DFT results

When the reaction SiH2Cl2* → SiHCl2* + H* on Si-terminated IrSi(011) (axes b < a < c) precovered with 19.1 Ir per nm² (1.57 nm² cell) is calculated with rev-vdW-DF2 (remark: this method missed its lab check on clean surfaces' barriers; the saddle is mainly another motion than the bond's breaking; the clean surface's value is doubtful), the energy of the transition state less that on the clean surface, both relative to the gas is -0.24 eV.
We ran HSE06 on a complex of a copper interstitial defect and hafnium on the silicon site (Cu_i–Hf_Si) in α-quartz silica (space group No. 154) (charge +2, spin 1/2, about C1 symmetry, nucleus: Cu with 4 O at 1.89 to 2.24 Å, part of the defect and with the most spin) and found that its net spin on the atom (in its Voronoi cell) is 0.776 electrons, its net s spin on the atom (in its PAW sphere) is 0.019 electrons and its net d spin on the atom (in its PAW sphere) is 0.759 electrons.
When the N in-diffusion saddle point at the (10-11)-oriented Ru surface (4.5 N nm⁻² adsorbed layer with 3 atoms per cell, most weakly bound atom, between its lowest-energy site at depth 0 to 2.15 Å and that at depth 2.15 to 4.3 Å, other atoms of the layer left on the surface) is calculated with rev-vdW-DF2, the largest displacement of a host atom (in the cell, from all its N atoms together) is 0.33 Å and the strain energy of the host lattice (in the cell, from all its N atoms together) is 1.93 eV.
When Cl absorbed interstitially beneath the Al-terminated (110) surface of γ-phase TiAl (indices of the four-atom cell, 1.5 Cl atoms/nm², most stable site up to 2.15 Å deep) is calculated with BEEF-vdW on rescaled rev-vdW-DF2 geometries (remark: the same calculation in rev-vdW-DF2 missed its lab check on pure metals; metastable, as a structure with a displaced host atom lies lower), the absorption energy (Cl taken from gaseous HCl minus ½ H2, negative if exothermic) is 2.90 eV and the energy relative to Cl on the surface is 4.22 eV.
When the etch step (*Ge)GeH3 → *GeH + GeH2(g) (GeH2 leaving; once the site has reacted with 2 H2) on Ge(111), with one H on each top Ge atom (1.25 nm² cell) is calculated with HSE06-D3(BJ)//r2SCAN+rVV10 (remark: its k-points omit Γ, so the gap may be too wide; the saddle covers only part of the step), the computed gap of the thin slab with its surface states (at the transition state) is 1.52 eV.
We ran r2SCAN+rVV10//rev-vdW-DF2 on AlCpCl adsorbed on Al/Cu-terminated η2-CuAl(001) (axes b < c < a) (remark: the same calculation in rev-vdW-DF2 missed its lab check) and found that its formation energy (against Al(s), CH4(g), HCl(g) and H2(g)) is 4.20 eV.
When a complex of a silicon monovacancy and sulfur on the carbon site (V_Si–S_C) in 4H-silicon carbide (4H polytype, charge 0, spin 1, on the hexagonal site of C and the hexagonal site of Si, about Cs symmetry, nucleus: Si with 4 C at 1.83 to 1.90 Å, 1.83 Å from the atom with the most spin, mean of 2 alike) is calculated with HSE06, the net spin on the atom (in its Voronoi cell) is 0.001 electrons, the net s spin on the atom (in its PAW sphere) is -0.003 electrons, the net p spin on the atom (in its PAW sphere) is -0.007 electrons and the net d spin on the atom (in its PAW sphere) is 0.007 electrons.
When Hf0.5Zr0.5O2 in the tetragonal P42/nmc structure with Ba replacing 3.12% of the cations, charge-balanced by vacancies on 1.56% of the O sites (epitaxial constraint: polar phase (111), biaxial strain +1%, orientation of lowest energy for this phase, 1 SQS, Zr16Hf15BaO63) is calculated with HSE06 on r2SCAN+rVV10 geometries (remark: the same calculation in r2SCAN+rVV10 missed its lab check; the tetragonal cell is distorted, and is tetragonal only on average), the energy relative to the polar Pca21 film is 49.0 meV per formula unit.
When an O vacancy in a stack of monoclinic HfO2(010) between TiN(001) electrodes with 7.5 more O per nm² (7.1 Å from the electrode's outer plane at interface 1, in the monoclinic HfO2, at a site bonded to 4 Hf, 9.4×10¹³ per cm²) is calculated with HSE06 (remark: one site in one model; only metastable here; a lone defect's would differ; not checked against measurements), the formation energy at the electrode's Fermi level (against O2 molecules) is 5.97 eV, the scavenging energy to move this site's O into the electrode (negative if favourable) (on an inner site of the electrode's N, which is pushed towards the interface or into it) is 5.40 eV, the scavenging energy to move this site's O into the electrode (negative if favourable) (in a vacancy of N that the electrode already has) is 1.23 eV and the energy to move this site's O to the nearer interface (negative if favourable) is 3.70 eV.
We ran r²SCAN on one impact of a neutral 25 eV Ne atom on rearranged configuration of F- and NH-bearing amorphous Si3N4 (impinging along the normal, aimed 0.1 Å from the highest Si, with the line 0.69 Å from an F atom 0.6 Å over the top and 0.10 Å from an Si atom 0.8 Å under the top, surface at 0 K) (remark: not checked against measurements; one trajectory, not a mean; a learned potential made the glass) and found that its lasting energy change (of the relaxed slab and whatever left it, at rest, over the untouched slab and the free projectile) is 4.18 eV.
When a complex of a hydrogen interstitial defect and tungsten on the hafnium site (H_i–W_Hf) in HZO (HfZrO4) (space group No. 7) (M_tot = 1 μ_B at q = +2, M_tot = 2 μ_B at q = +1, metastable state at q = +2) is calculated with r2SCAN + one-dimensional multiphonon theory with HSE06 coupling (remark: the pair isn't bound at some charges; other routes probably dominate; such values missed their lab check badly, and real capture can be far faster), the direct multiphonon capture cross-section at 300 K (electron capture at charge +2) is 1.2e-19 cm².
When a complex of a carbon interstitial defect and substitutional tellurium (C_i–Te_Si) in diamond cubic silicon (total spin moment of 0 μB in the +2 charge state and 1 μB in the +1 charge state) is calculated with r²SCAN, the mass-weighted displacement ΔQ between the charge states (+2/+1) is 6.02 amu^½ Å and the largest displacement of an atom between the charge states (+2/+1) is 0.59 Å.
We ran TASK on Ga on Al's site near the interface of amorphous Al2O3 on amorphous InGaZn4O7 (5.1 Å into the amorphous Al2O3 from interface 2, at a site bonded to 5 O) (remark: one site in one model; shallow levels aren't counted) and found that its stable charge across the gap of amorphous InGaZn4O7 is 0.00 e.
When dissolved Mn in Ru2Al3 (space group I4/mmm) (rich limits set by the pure elements or spontaneous vacancies, ignoring other compounds) is calculated with PBEsol on r2SCAN geometries (remark: the same calculation in r2SCAN missed its lab check; this route is in doubt), the equilibrium activation energy of diffusion by Ru vacancies, from its most stable site (Ru-rich) is 6.58 eV, the equilibrium activation energy of diffusion by Al vacancies, from its most stable site (Ru-rich) is 2.87 eV, the equilibrium activation energy of diffusion by Ru vacancies, from its most stable site (Al-rich) is 3.94 eV and the equilibrium activation energy of diffusion by Al vacancies, from its most stable site (Al-rich) is 5.82 eV.
When MoOCl4* + H* → MoOCl3* + HCl* on Si-terminated tetragonal MoSi2(112) at a precoverage of 7.3 H/nm² (1.24 nm² of surface per periodic cell) is calculated with harmonic transition-state theory on RPBE//rev-vdW-DF2 (remark: the layer rearranges into a higher form than its reference, and a lower one may exist; the surface itself rearranges; the barrier may be too low, as DFT didn't follow the whole path; DFT didn't follow the whole path; may be too fast, as any rise to the separated fragments isn't counted; further bonds break past the saddle), the log10 of the forward rate constant in s⁻¹ (200 °C, per site at unit coverages) is -8.8, the log10 of the forward rate constant in s⁻¹ (300 °C, per site at unit coverages) is -5.0 and the log10 of the forward rate constant in s⁻¹ (400 °C, per site at unit coverages) is -2.3.
When a Ti monomer on W(100) is calculated with transition-state theory on r2SCAN+rVV10 (remark: this method missed its lab check on barriers; the slab's magnetism may be an artefact), the rate per path of hopping in the second easiest direction (25 °C) is 3.9e-09 s⁻¹, the rate per path of hopping in the second easiest direction (100 °C) is 6.5e-05 s⁻¹, the rate per path of hopping in the second easiest direction (250 °C) is 4.2 s⁻¹ and the rate per path of hopping in the second easiest direction (400 °C) is 2000 s⁻¹.
When the aqueous equilibrium [Hf(C3H2O4)(H2O)6]²⁺ ⇌ [Hf(C3H2O4)(OH)(H2O)5]⁺ + H⁺ (ligand, in any protonation state: malonate) is calculated with r2SCAN-D4/SMD//B3LYP-D4 with no outer waters and a literature proton hydration energy (remark: the same calculation in ωB97M-V/SMD missed its lab check; the method's mean absolute error on like measurements is 4.0 log units), the pKa at 25 °C is -0.3.
We ran DD-r2SCAN on a complex of substitutional beryllium and substitutional arsenic (Be_C–As_C) in diamond (carbon) (lowest-energy configuration for each charge state) and found that its transition level above valence band (+1/0) is 1.69 eV, its pressure coefficient of the transition level's height above the valence band (+1/0) is 12 meV/GPa and its pressure coefficient of the transition level's depth below the conduction band (+1/0) is -7 meV/GPa.
We ran LDA on r2SCAN+rVV10 geometries on a vacuum-separated Hf0.5Zr0.5O2 (101) slab containing 6 cation planes and constructed from the tetragonal structure (space group P42/nmc) ((hkl) relative to a 3.6 Å × 3.6 Å × 5.2 Å cell, planes alternately Hf and Zr, adsorbate-free, 1 Ca on Hf sites with 1 V_O per 45 Å² cell, dopants one cation layer below the surface) (remark: not checked against measurements; the doped film is only metastable) and found that its solution energy (taking up rock-salt CaO and giving off monoclinic HfO2) is -0.834 eV per Ca and its change on doping in the vacuum-level step (face near the dopants minus far face) is -0.85 eV.
We ran ωB97M-V/SMD//B3LYP-D4 on the first intermediate species in the mechanism by which OH⁻ splits the Si–Ge linkage of Si(OH)F2–GeH3 (a molecular cluster model of SiGe) in water (3 further explicit waters, etchant at 1 mol/L, associative path; at this point: adduct) and found that its Si-Ge Wiberg bond order (bond to the leaving group) is 0.85, its intrinsic atomic orbital charge on the central Si is 1.64 e and its intrinsic atomic orbital charge on the leaving Ge is 0.10 e.
When an O atom (bonded to 3 Ga; 2.71 Å from the defect) at interstitial H (charge +1; as a hydroxyl; nearest metals Ga at 2.4 Å, Ga at 2.5 Å, In at 2.6 Å, Ga at 2.9 Å and In at 3.3 Å) in amorphous In-Ga-O with In:Ga = 1:2 is calculated with LAK on r2SCAN geometries (remark: such values missed their lab check; a learned potential made the glass; includes a lasting rearrangement of the glass), the quadrupole coupling C_Q of ¹⁷O is 4.75 MHz.
When chromium on the zirconium site (Cr_Zr) in baddeleyite (zirconia) (charge 0, spin 1, about C1 symmetry, nucleus: Zr with 7 O at 2.04 to 2.28 Å, 3.1 Å from the atom with the most spin) is calculated with r2SCAN on HSE06 geometries, the net spin on the atom (in its Voronoi cell) is 0.006 electrons.
When an O atom (bonded to 3 In at 2.06 to 2.13 Å) in amorphous In-Ga oxide (In:Ga = 3:1) (defect-free, quenched sample 6) is calculated with HSE06 on r2SCAN geometries (remark: such values missed their lab check; a learned potential made the glass), the quadrupole coupling C_Q of ¹⁷O is 4.83 MHz.
We ran RPBE on r2SCAN geometries on silver diffusing by the vacancy mechanism in cubic zirconium carbide (ZrC) (space group No. 225) (substitutional on the Zr site, paired with V_Zr) (remark: not checked against measurements; a lower resting form isn't counted) and found that its solute-vacancy binding energy (positive if they attract) is 3.13 eV.
When the elementary reaction WO2* → WO* + O* on Si-terminated WSi2(112) (tetragonal phase) at a preadsorbed Si coverage of 16.9 nm⁻² (1.24 nm² of surface per periodic cell) is calculated with harmonic transition-state theory on rev-vdW-DF2 (remark: this method missed its lab check on clean surfaces' barriers; the surface itself rearranges; an adsorbed state may be short-lived; the layer has a lower arrangement that the search missed), the log10 of the forward rate constant in s⁻¹ (200 °C) is 12.5, the log10 of the forward rate constant in s⁻¹ (300 °C) is 12.5 and the log10 of the forward rate constant in s⁻¹ (400 °C) is 12.5.
We ran RPBE//rev-vdW-DF2 on the reaction CH3CH(CH3)OH* → CH3CH(CH2)OH* + H* on Ir(111) precovered with 1.9 (MeCp) per nm² (1.61 nm² cell) (remark: any barrier to entering the layer is left out) and found that its energy of the transition state relative to the gas-phase reactant is 1.63 eV.
When the encounter complex in the gas-phase protolytic reaction of SnCl2 with H2O2 yielding Sn(OOH)Cl and HCl (S = 0) is calculated with r2SCAN-D4//ωB97X-D3(BJ) (remark: not checked against measurements), the enthalpy at 298 K relative to the separated reactants is -71.7 kJ/mol.
We ran r2SCAN+rVV10 on HBr adsorbed on the clean InAs(110) surface (intact molecule, surface coverage 0.64 nm^-2) (remark: at best metastable, as a reacted form is lower in r2SCAN+rVV10) and found that its net Bader charge on the adsorbate is 0.02 e and its vacuum level shift on adsorption is -0.26 eV.
We ran r2SCAN+rVV10 on gallium-doped ZrO2 in the polar Pca2_1 phase, Ga on 6.25% of cation sites with compensating V_O on 1.56% of O sites ((001) film, εxx = εyy = -2%, single SQS cell (Zr30Ga2O63), lowest unconstrained switching pathway found, 32 f.u. switched) (remark: not checked against measurements; its saddle is one of uniform reversal) and found that its switching barrier is 30.4 meV per formula unit.
When an unsupported (111) film with a thickness of 1.16 nm, made of cubic tantalum carbide (TaC) (space group No. 225) (thickness 9 atomic layers, two Ta-terminated surfaces, T = 300 K, I ∥ [1-21]) is calculated with RPBE on rescaled r2SCAN geometries (remark: not checked against measurements), the ballistic conductance per width is 6.21 G₀/nm, the ballistic conductance per cross-sectional area is 0.412 ×10¹⁵ S/m², the ratio to the bulk's ballistic conductance per area is 0.377 and the ratio to the bulk's conductivity (at the same constant relaxation time) is 0.164.
We ran HSE06-D3(BJ)//r2SCAN+rVV10 on the reaction Al(CH3)3(g) → Al(CH3)2* + CH3* (dissociative adsorption; Al(CH3)2 goes to the N atom and CH3 to the In atom) at two bonded surface atoms (bare In and bare N) on adsorbate-free InN(11-20) (cell cross-section 1.40 nm² parallel to the surface) (remark: not checked against measurements) and found that its adsorption energy before reaction (negative if bound) is -2.97 eV and its reaction energy (from the separated reactants to the product) is -2.73 eV.
We ran HSE06 on r2SCAN geometries on an In atom (with a share of the trapped electrons; neighbours O at 2.10, 2.13, 2.15 and 2.26 Å; nearest metal In at 2.67 Å; 4.56 Å from the defect) at interstitial H (charge -1; as a hydroxyl; nearest metals In at 2.6 Å, Zn at 2.6 Å, In at 2.6 Å, In at 2.9 Å and Zn at 2.9 Å) in amorphous In-Zn-O with In:Zn = 1:1 (remark: such values missed their lab check, which had only other elements; a learned potential made the glass; metals trap two of the electrons, and in HSE06 such forms are almost never as stable as charge +1; includes a lasting rearrangement of the glass; the sign means little, as η is near 1) and found that its quadrupole coupling C_Q of ¹¹⁵In is 199 MHz and its field-gradient asymmetry η is 0.88.